Calculated properties

[r2SCAN meta-GGA] Bi₂Pd₃Sb [Cmcm]: absorption cross section per unit volume of a small sphere in water from 400 to 700 nm = 20 μm²/μm³, absorption cross section per unit volume of a small sphere in water from 700 to 1350 nm = 2.7 μm²/μm³
[r2SCAN meta-GGA] Sn₇Ba₂ [R3̄m]: absorption cross section per unit volume of a small sphere in water from 400 to 700 nm = 14 μm²/μm³, absorption cross section per unit volume of a small sphere in water from 700 to 1350 nm = 2.7 μm²/μm³
[r2SCAN meta-GGA] LaRh2IrB [P4/mmm]: absorption cross section per unit volume of a small sphere in water from 400 to 700 nm = 12 μm²/μm³, absorption cross section per unit volume of a small sphere in water from 700 to 1350 nm = 3.8 μm²/μm³
[r2SCAN meta-GGA] Fe6IrGe [P4/mmm]: absorption cross section per unit volume of a small sphere in water from 400 to 700 nm = 15 μm²/μm³, absorption cross section per unit volume of a small sphere in water from 700 to 1350 nm = 4.3 μm²/μm³
[r2SCAN meta-GGA] ScRhPdSb [F-43m]: absorption cross section per unit volume of a small sphere in water from 400 to 700 nm = 15 μm²/μm³, absorption cross section per unit volume of a small sphere in water from 700 to 1350 nm = 7.0 μm²/μm³
[r2SCAN meta-GGA] BiRh₂Sr₅ [I4/mcm]: absorption cross section per unit volume of a small sphere in water from 400 to 700 nm = 19 μm²/μm³, absorption cross section per unit volume of a small sphere in water from 700 to 1350 nm = 8.2 μm²/μm³
[r2SCAN meta-GGA] Zn₄Sc₃Ge₂ [P6̄2m]: absorption cross section per unit volume of a small sphere in water from 400 to 700 nm = 11 μm²/μm³, absorption cross section per unit volume of a small sphere in water from 700 to 1350 nm = 3.9 μm²/μm³
[r2SCAN meta-GGA] Zn₅Ir₂Sr₅ [C2/m]: absorption cross section per unit volume of a small sphere in water from 400 to 700 nm = 23 μm²/μm³, absorption cross section per unit volume of a small sphere in water from 700 to 1350 nm = 8.8 μm²/μm³
[r2SCAN meta-GGA] ScPdGa2 [Pnma]: absorption cross section per unit volume of a small sphere in water from 400 to 700 nm = 14 μm²/μm³, absorption cross section per unit volume of a small sphere in water from 700 to 1350 nm = 4.8 μm²/μm³
[r2SCAN+U] Rh₂PdCuO₆ [Cmmm]: absorption cross section per unit volume of a small sphere in water from 400 to 700 nm = 9.5 μm²/μm³, absorption cross section per unit volume of a small sphere in water from 700 to 1350 nm = 8.1 μm²/μm³
[r2SCAN meta-GGA] Pt₂Ca₃Si₄ [C2/m]: absorption cross section per unit volume of a small sphere in water from 400 to 700 nm = 18 μm²/μm³, absorption cross section per unit volume of a small sphere in water from 700 to 1350 nm = 6.3 μm²/μm³
[r2SCAN meta-GGA] Pd₅Mg₄Sc [P4/mmm]: absorption cross section per unit volume of a small sphere in water from 400 to 700 nm = 29 μm²/μm³, absorption cross section per unit volume of a small sphere in water from 700 to 1350 nm = 4.6 μm²/μm³
[r2SCAN meta-GGA] Pt₂Pd₇ [P3̄1m]: absorption cross section per unit volume of a small sphere in water from 400 to 700 nm = 13 μm²/μm³, absorption cross section per unit volume of a small sphere in water from 700 to 1350 nm = 2.6 μm²/μm³
[r2SCAN meta-GGA] Zn₂CuMg₂ [Pmmn]: absorption cross section per unit volume of a small sphere in water from 400 to 700 nm = 9.1 μm²/μm³, absorption cross section per unit volume of a small sphere in water from 700 to 1350 nm = 3.0 μm²/μm³
[r2SCAN+rVV10] AgSnSe [P21/c]: absorption cross section per unit volume of a small sphere in water from 400 to 700 nm = 11 μm²/μm³, absorption cross section per unit volume of a small sphere in water from 700 to 1350 nm = 5.6 μm²/μm³
[r2SCAN meta-GGA] ZrNbPt4 [C2/m]: absorption cross section per unit volume of a small sphere in water from 400 to 700 nm = 6.4 μm²/μm³, absorption cross section per unit volume of a small sphere in water from 700 to 1350 nm = 4.8 μm²/μm³
[r2SCAN meta-GGA] Rh₂YLa [P4/mmm]: absorption cross section per unit volume of a small sphere in water from 400 to 700 nm = 17 μm²/μm³, absorption cross section per unit volume of a small sphere in water from 700 to 1350 nm = 6.3 μm²/μm³
[r2SCAN meta-GGA] Rh₂NiTa [P4/mmm]: absorption cross section per unit volume of a small sphere in water from 400 to 700 nm = 6.5 μm²/μm³, absorption cross section per unit volume of a small sphere in water from 700 to 1350 nm = 2.7 μm²/μm³
[r2SCAN meta-GGA] FeMnTiHf [P4mm]: absorption cross section per unit volume of a small sphere in water from 400 to 700 nm = 14 μm²/μm³, absorption cross section per unit volume of a small sphere in water from 700 to 1350 nm = 7.4 μm²/μm³
[r2SCAN meta-GGA] GaPdScY [Amm2]: absorption cross section per unit volume of a small sphere in water from 400 to 700 nm = 22 μm²/μm³, absorption cross section per unit volume of a small sphere in water from 700 to 1350 nm = 6.1 μm²/μm³
[r2SCAN meta-GGA] Y3CuAl2 [P4/mmm]: absorption cross section per unit volume of a small sphere in water from 400 to 700 nm = 14 μm²/μm³, absorption cross section per unit volume of a small sphere in water from 700 to 1350 nm = 5.0 μm²/μm³
[r2SCAN meta-GGA] NiCoMnSi [F4̄3m]: absorption cross section per unit volume of a small sphere in water from 400 to 700 nm = 12 μm²/μm³, absorption cross section per unit volume of a small sphere in water from 700 to 1350 nm = 12 μm²/μm³
[r2SCAN meta-GGA] Sn₂PtNiLa [P2₁/m]: absorption cross section per unit volume of a small sphere in water from 400 to 700 nm = 20 μm²/μm³, absorption cross section per unit volume of a small sphere in water from 700 to 1350 nm = 6.9 μm²/μm³
[r2SCAN meta-GGA] testibiopalladite (PdSbTe): absorption cross section per unit volume of a small sphere in water from 400 to 700 nm = 11 μm²/μm³, absorption cross section per unit volume of a small sphere in water from 700 to 1350 nm = 5.4 μm²/μm³
[r2SCAN meta-GGA] Ni₂Y₂Si [C2/c]: absorption cross section per unit volume of a small sphere in water from 400 to 700 nm = 19 μm²/μm³, absorption cross section per unit volume of a small sphere in water from 700 to 1350 nm = 5.3 μm²/μm³
[r2SCAN+rVV10] RbHgTe [Imm2]: absorption cross section per unit volume of a small sphere in water from 400 to 700 nm = 13 μm²/μm³, absorption cross section per unit volume of a small sphere in water from 700 to 1350 nm = 4.9 μm²/μm³
[r2SCAN meta-GGA] YZr2Rh3 [P4/mmm]: absorption cross section per unit volume of a small sphere in water from 400 to 700 nm = 16 μm²/μm³, absorption cross section per unit volume of a small sphere in water from 700 to 1350 nm = 7.0 μm²/μm³
[r2SCAN meta-GGA] AuCu₂Pt₂ [Cmmm]: absorption cross section per unit volume of a small sphere in water from 400 to 700 nm = 17 μm²/μm³, absorption cross section per unit volume of a small sphere in water from 700 to 1350 nm = 3.3 μm²/μm³
[r2SCAN meta-GGA] ZnPtCa [Pnma]: absorption cross section per unit volume of a small sphere in water from 400 to 700 nm = 19 μm²/μm³, absorption cross section per unit volume of a small sphere in water from 700 to 1350 nm = 7.0 μm²/μm³
[r2SCAN meta-GGA] Pt₃NiSc₄ [Pmmm]: absorption cross section per unit volume of a small sphere in water from 400 to 700 nm = 29 μm²/μm³, absorption cross section per unit volume of a small sphere in water from 700 to 1350 nm = 6.5 μm²/μm³
[r2SCAN meta-GGA] YSc3Pd4 [P4/mmm]: absorption cross section per unit volume of a small sphere in water from 400 to 700 nm = 32 μm²/μm³, absorption cross section per unit volume of a small sphere in water from 700 to 1350 nm = 6.7 μm²/μm³
[r2SCAN meta-GGA] CuPd₆Ni [P4/mmm]: absorption cross section per unit volume of a small sphere in water from 400 to 700 nm = 16 μm²/μm³, absorption cross section per unit volume of a small sphere in water from 700 to 1350 nm = 3.1 μm²/μm³